When Cs2LiMnO4 (Cmc21, orthorhombic) is calculated with r²SCAN+U, the largest phonon frequency in the Brillouin zone is 852 cm^-1, the frequency of the highest longitudinal optical (LO) mode at the Γ point is 848 cm^-1, the mean vibrational frequency is 305 cm^-1, the θD (from mean phonon frequency) is 586 K, the width of the largest phonon bandgap is 224 cm^-1 and the vibrational zero-point energy is 56.8 meV per atom.
We ran r²SCAN and r²SCAN+rVV10 on Bi2GeSe4 (R3m) and found that its ion-clamped dielectric constant is 21.1, its vibrational part of the static dielectric constant is 30.0, its index of refraction (n) is 4.59, its optical birefringence is 0.708, its electronic zero-frequency reflectivity R(0) is 0.413 and its electronic polarisability is 39.7 Å³ per formula unit.
When BaAlSiH (P3m1, trigonal) (T = 600 K) is calculated with r2SCAN meta-GGA, the frequency below which phonons contribute 50% of κL in 100 nm grains is 71 cm^-1 and the frequency below which phonons contribute 90% of κL in 100 nm grains is 279 cm^-1.
When Cd2PCl2 (P21/c, monoclinic) is calculated with r2SCAN meta-GGA, the Cd RMS displacement per axis at 0 K is 0.050 Å, the P RMS displacement per axis at 0 K is 0.049 Å and the Cl RMS displacement per axis at 0 K is 0.064 Å.
We ran r2SCAN meta-GGA on huntite-type YAl3(BO3)4 (remark: signs depend on the cell's orientation) and found that its piezoelectric stress coefficient e11 is -0.97 C/m² and its piezoelectric stress coefficient e14 is 0.33 C/m².
When ZnMnTi2O6 (R3, rhombohedral) is calculated with r²SCAN+U, the Zn RMS displacement per axis at 0 K is 0.043 Å, the Mn RMS displacement per axis at 0 K is 0.043 Å, the Ti RMS displacement per axis at 0 K is 0.039 Å and the O RMS displacement per axis at 0 K is 0.054 Å.
We ran r²SCAN and r²SCAN+rVV10 on C6H14AgClN2O4 (P21/m, monoclinic) and found that its ion-clamped dielectric constant is 2.65, its vibrational part of the static dielectric constant is 1.81, its index of refraction (n) is 1.63, its optical birefringence is 0.029, its electronic zero-frequency reflectivity R(0) is 0.057 and its electronic polarisability is 20.4 Å³ per formula unit.
When Fe2VSi (Fm-3m, cubic) is calculated with r2SCAN meta-GGA, the mean αL (100 K) is 3.4 ppm/K, the mean αL (200 K) is 7.2 ppm/K, the mean αL (300 K) is 8.5 ppm/K, the mean αL (400 K) is 9.0 ppm/K, the mean αL (500 K) is 9.3 ppm/K and the mean αL (700 K) is 9.5 ppm/K.
When Ba2MgZrS5 (Cmc21, orthorhombic) is calculated with r²SCAN+rVV10 and r²SCAN, the frequency of the strongest IR mode is 228 cm^-1, the intensity of the strongest IR band is 1067 km/mol, the total integrated IR intensity is 4769 km/mol and the maximum polar-mode LO frequency ωLO is 428 cm^-1.
We ran r2SCAN meta-GGA on SrPb2O2Se (P21/m, monoclinic) (T = 300 K) and found that its lattice thermal conductivity along the a axis is 0.81 W/mK, its LTC along the b-axis is 2.1 W/mK and its lattice thermal conductivity along the c axis is 0.90 W/mK.
We ran r2SCAN meta-GGA on MgGaF5 (C2221, orthorhombic) (T = 600 K) and found that its frequency below which phonons contribute 50% of κL in 100 nm grains is 74 cm^-1 and its frequency below which phonons contribute 90% of κL in 100 nm grains is 255 cm^-1.
We ran r²SCAN+U and HSE06 on In2CrSbO8 (Cmmm, orthorhombic) and found that its frequency of the strongest IR mode is 322 cm^-1, its intensity of the strongest IR band is 4799 km/mol, its total integrated IR intensity is 16010 km/mol and its maximum polar-mode LO frequency ωLO is 835 cm^-1.